{"formula": "gas-phase reaction Rh(allyl)(C2H4)2 + H2 → RhH(C2H4)2 + propene", "xc": "transition-state theory on ωB97M(2)//PBE0-D3(BJ)", "remark": "not checked against measurements; the saddle lies below the separated products; oxidative addition wasn't searched", "log10 of the effective first-order rate constant in s⁻¹ for 100 Pa of coreactant at 200 °C": -1.4, "log10 of the effective first-order rate constant in s⁻¹ for 100 Pa of coreactant at 300 °C": -0.5, "log10 of the effective first-order rate constant in s⁻¹ for 100 Pa of coreactant at 400 °C": 0.1}